Calculated properties

Within r²SCAN+rVV10, a surface O atom (bonded to H and Hf, and to In of the adsorbate; level with the adsorbate-free surface's top heavy atom) beside the adsorbed product of the step O-H* + InMe3 → O-InMe2* + CH4 on hydroxylated monoclinic HfO2(-111), with 2.3 terminal OH, 2.3 bridging OH and 2.3 H2O per nm² (coverage 0.76 per nm²) (remark: the product may have lower forms) is found to have an interatomic distance between bonded O and H atoms of 0.97 angstrom, an interatomic distance between bonded O and Hf atoms of 2.16 angstrom and a distance from surface O to the bonded In atom of the adsorbate of 2.14 angstrom. An O atom (bonded to H and C, and to Ru of the surface; donating an H bond to O) of intact adsorbed 2,2,6,6-tetramethyl-3,5-heptanedione (enol) on clean Ru(0001) (coverage 0.63 × 10¹⁴ cm⁻²) was studied in r²SCAN+rVV10, where its interatomic distance between bonded O and H atoms equals 1.02 angstrom, its interatomic distance between bonded O and C atoms equals 1.43 angstrom, its interatomic distance of the O-Ru bond (adsorbate to substrate) equals 2.31 angstrom, its H···O distance as donor D in D–H···O equals 1.51 angstrom and its z − z(top heavy atom of the adsorbate-free surface) equals 2.2 angstrom. Within r²SCAN+rVV10, an O atom (in CH5O3Si; bonded to H and O; accepting an H bond from O, donating an H bond to O) of the adsorbed product of the step O-SiH2Me* + O3 → O-SiHMe(OOOH)* (earlier: SiH3Me binds at O-H and loses H as H2) on α-cristobalite SiO2(101) surface with 4.9 single silanol groups per nm² (coverage 0.61 × 10¹⁴ cm⁻²) (remark: the product may have lower forms) is found to have an interatomic distance between bonded O and H atoms of 0.98 angstrom, an O–O bond length of 1.42 angstrom, a H···A distance as acceptor A in O–H···A of 1.87 angstrom, a H···O distance as donor D in D–H···O of 1.85 angstrom and a z − z(top heavy atom of the adsorbate-free surface) of 1.4 angstrom. Within r²SCAN+rVV10, a surface O atom (bonded to H and In, and to In of the adsorbate; 0.4 Å above the adsorbate-free surface's top heavy atom) beside intact adsorbed (3-dimethylaminopropyl)dimethylindium on a-InGaZnO4 functionalized with OH at 6.9 groups/nm² (coverage 0.86 × 10¹⁴ cm⁻²) (remark: one small patch, and a learned potential made the glass; the surface is metastable, as it has a lower form; partly dissociated, with a bond stretched by over 18%; a bond of the surface opens) is found to have an interatomic distance between bonded O and H atoms of 0.97 angstrom, an interatomic distance between bonded O and In atoms of 2.09 angstrom and a distance from surface O to the bonded In atom of the adsorbate of 2.26 angstrom.